Simulation summary

HfTi3O8 (space group P2) | GFN1-xTB (tight binding) | cell volume per atom 9.7 Å³ per atom
Na2CuScF6 (space group Fm-3m) | PBEsol | ρ 3.163 g/cm3 | mean nearest-neighbor separation 2.196 Å | a-axis length 8.261 Å | average nearest-neighbor distance at the 6-coordinate Cu site 2.133 Å
Sn3CdO4, sheet, same cell size and shape as MgSn3O4 | PBEsol | orientationally averaged effective hole mass (harmonic average) 8.060 m_0
Mo3WS7Se (space group P3m1), +1% equibiaxial strain in (0001) | PBE+D3(BJ) | εzz (z normal to the (0001) plane) -0.340 %
Nb3Ta2C2N3 (space group Amm2), +2% equibiaxial strain in (001) | r²SCAN | longest N–neighbour distance in the first coordination sphere 2.299 Å | εzz (z normal to the (001) plane) -1.129 %
CoTiTe4 (space group P2/m) | BLYP (remark: doubtful: it includes the strain energy of another functional's geometry) | enthalpy of formation -0.23 eV per atom
InTlClBr (space group P4mm) | PET-OMat-S (machine-learned potential) (remark: without LO-TO splitting) | maximum zone-center phonon frequency (no LO-TO splitting) 126 cm^-1
AlCuSiSe4 (space group I-4), +1.5% equibiaxial strain in (001) | PW91+U | computed electronic band gap 1.94 eV
TaNbO5 (space group Pmc21) | PBE | cell volume per atom 17.9 Å³ per atom
SiGeO4 (space group P21/c) | PBE | ρ 5.143 g/cm3 | mean nearest-neighbor separation 1.797 Å | a-axis length 5.169 Å | unit-cell parameter b 4.368 Å | length of lattice vector c 5.168 Å | cell angle beta (conventional cell) 114.3 degrees
Ga3InSe2S2 (space group P3m1), under 3 GPa | PBE+D3(BJ) (remark: without LO-TO splitting) | maximum zone-center phonon frequency (no LO-TO splitting) 336 cm^-1
Ge2Ga2Te5 (space group P-3m1), -1.5% equibiaxial strain in (0001) | rev-vdW-DF2 | average in-plane normal stress (+ tensile, − compressive) -1.201 GPa
lead titanium oxide (PbTiO3) (space group Amm2) | PBEsol (remark: without LO-TO splitting) | maximum zone-center phonon frequency (no LO-TO splitting) 577 cm^-1 [measured: PbTiO3 (tetragonal, P4mm): highest zone-centre phonon = 794 cm⁻¹ (single crystal, A1(LO3) mode, Raman)]
ZnRuFe2 (space group Fm-3m) | PBEsol | near-Fermi-level density of states (DOS, window half-width ≈ 0.2 eV) 1.188 states/eV per atom | mean carrier speed at the Fermi energy 1.696 10⁵ m/s | degree of spin polarisation around EF -57.09 % | largest single-site spin moment (m_max) 2.525 μ_B
LiY6Ca (space group P-6m2) | PBEsol | near-Fermi-level density of states (DOS, window half-width ≈ 0.2 eV) 1.938 states/eV per atom
Nb2TiHfO8 (space group I-42m) | mBJ (remark: doubtful: so small a gap may close between the k-points) | computed electronic band gap 0.10 eV
Al5C3N (space group P63mc) | PBEsol | a-axis length 3.292 Å | length of lattice vector c 21.71 Å | ρ 3.014 g/cm3 | mean nearest-neighbor separation 1.927 Å [measured: a = 3.281, c = 21.67 Å (8H), density = 3.039 g/cm³ (X-ray density, X-ray diffraction)]
Y3ScSi6N8O6 (space group Cm), -1% uniaxial strain along [100] | PBEsol | strain energy Es 1.109 meV/atom | tension-positive uniaxial stress -2.913 GPa
Ti2Nb2VN5 (space group I4mm), -1% biaxial strain in the (100) plane | PET-OMat-S (machine-learned potential) | strain energy Es 2.985 meV/atom | average in-plane normal stress (+ tensile, − compressive) -4.715 GPa
NiPdSi (space group F-43m) | PBE | cell volume per atom 14.2 Å³ per atom
yttrium orthoaluminate (YAlO3) (space group R-3c) | PBEsol | computed electronic band gap 4.98 eV
L10 iron platinum, +1% equibiaxial strain in (001) | MEAM (force field) | strain energy Es 1.560 meV/atom | average in-plane normal stress (+ tensile, − compressive) 1.810 GPa
ZnMgO2 (space group P3m1), +2% (10-10) biaxial strain, out-of-plane dimension fixed | GLLB-SC | me* 0.32 m_0
SnCuO2, sheet, both in-plane lattice constants changed by +2.4% | PET-OMAD-S (machine-learned potential) | strain energy Es 12.88 meV/atom | mean in-plane 2D stress (positive = tensile) 2.279 N/m